Simulation summary

Task: estimate the r2SCAN meta-GGA result for hafnium silicate with a largely disordered HfPt metal gate, with 4.5 interfacial O atoms per nm² (remark: a learned potential made the glass; this method failed its lab check).
Answer: effective metal work function 3.960 eV

Task: estimate the r2SCAN meta-GGA result for zirconia with a crystalline W₃ZrN₄ metal gate (remark: a learned potential made the glass; this method failed its lab check).
Answer: effective metal work function 4.081 eV

Q: What does r2SCAN meta-GGA give for crystalline Mo3TaN4 on amorphous Al2O3 with 7 O/nm² between them (remark: a learned potential made the glass; this method failed its lab check)?
A: The effective metal work function is 5.614 eV.

Q: What does r2SCAN meta-GGA give for hafnium silicate with a triniobium aluminide metal gate (remark: a learned potential made the glass; this method failed a lab check: effective work function on HfO₂)?
A: The effective metal work function is 3.984 eV.

Q: What does r2SCAN meta-GGA give for hafnium oxide with a crystalline Ti₃NbC₄ metal gate (remark: a learned potential made the glass; this method failed its lab check)?
A: The effective metal work function is 4.394 eV.

Q: What does r2SCAN meta-GGA give for hafnium oxide with a largely disordered Ni₃Ti metal gate, with 7 interfacial O atoms per nm² (remark: a learned potential made the glass; this method failed its lab check)?
A: The effective metal work function is 4.410 eV.

Task: estimate the r2SCAN meta-GGA result for hafnium oxide with a Cd₃Pd metal gate (remark: a learned potential made the glass; this method failed a lab check: effective work function on HfO₂).
Answer: effective metal work function 3.859 eV

Q: What does r2SCAN meta-GGA give for hafnium oxide with a crystalline TaTiN₂ metal gate, with 7 interfacial O atoms per nm² (remark: a learned potential made the glass; this method failed its lab check)?
A: The effective metal work function is 5.134 eV.

Task: estimate the r2SCAN meta-GGA result for hafnium oxide with a largely disordered BeTa metal gate, with 2 interfacial O atoms per nm² (remark: a learned potential made the glass; this method failed its lab check).
Answer: effective metal work function 3.853 eV

Q: What does r2SCAN meta-GGA give for hafnium oxide with a BiW metal gate (remark: a learned potential made the glass; this method failed a lab check: effective work function on HfO₂)?
A: The effective metal work function is 4.191 eV.

Task: estimate the r2SCAN meta-GGA result for hafnium silicate with a largely disordered Pb₃Ni metal gate, with 7 interfacial O atoms per nm² (remark: a learned potential made the glass; this method failed its lab check).
Answer: effective metal work function 4.422 eV

Q: What does r2SCAN meta-GGA give for crystalline HfAlN2 on amorphous ZrO2 (remark: a learned potential made the glass; this method failed its lab check)?
A: The effective metal work function is 3.666 eV.

Task: estimate the r2SCAN meta-GGA result for largely disordered Ba3Al on amorphous ZrO2 with 2 O/nm² between them (remark: a learned potential made the glass; this method failed its lab check).
Answer: effective metal work function 3.369 eV

Q: What does r2SCAN meta-GGA give for alumina with a crystalline Mo₃WC₄ metal gate, with 4.5 interfacial O atoms per nm² (remark: a learned potential made the glass; this method failed its lab check)?
A: The effective metal work function is 4.457 eV.

Task: estimate the r2SCAN meta-GGA result for alumina with a NbOs metal gate (remark: a learned potential made the glass; this method failed a lab check: effective work function on HfO₂).
Answer: effective metal work function 4.319 eV

Q: What does r2SCAN meta-GGA give for hafnium silicate with a crystalline W₃HfN₄ metal gate, with 7 interfacial O atoms per nm² (remark: a learned potential made the glass; this method failed its lab check)?
A: The effective metal work function is 5.275 eV.

Task: estimate the r2SCAN meta-GGA result for hafnium silicate with a largely disordered HfIr metal gate, with 7 interfacial O atoms per nm² (remark: a learned potential made the glass; this method failed its lab check).
Answer: effective metal work function 4.220 eV

Task: estimate the r2SCAN meta-GGA result for alumina with a NiSr metal gate (remark: a learned potential made the glass; this method failed a lab check: effective work function on HfO₂).
Answer: effective metal work function 3.340 eV

Task: estimate the r2SCAN meta-GGA result for zirconia with a Zr₃Pb metal gate (remark: a learned potential made the glass; this method failed a lab check: effective work function on HfO₂).
Answer: effective metal work function 3.708 eV

Task: estimate the r2SCAN meta-GGA result for silica with a NbSc metal gate (remark: a learned potential made the glass).
Answer: effective metal work function 3.393 eV, separated-electrode WF 3.032 eV and ideal work of separation with unrelaxed surfaces 3.693 J/m^2

Task: estimate the r2SCAN meta-GGA result for alumina with a crystalline BeCr metal gate, with 2 interfacial O atoms per nm² (remark: a learned potential made the glass; this method failed its lab check).
Answer: effective metal work function 4.209 eV

Task: estimate the r2SCAN meta-GGA result for crystalline Al on amorphous HfSiO4 with 4.5 O/nm² between them (remark: a learned potential made the glass; this method failed its lab check).
Answer: effective metal work function 3.814 eV

Q: What does r2SCAN meta-GGA give for Sr on amorphous HfSiO4 (remark: a learned potential made the glass; this method failed a lab check: effective work function on HfO₂)?
A: The effective metal work function is 3.630 eV.

Q: What does r2SCAN meta-GGA give for zirconia with a Nb₃Ca metal gate (remark: a learned potential made the glass; this method failed a lab check: effective work function on HfO₂)?
A: The effective metal work function is 3.525 eV.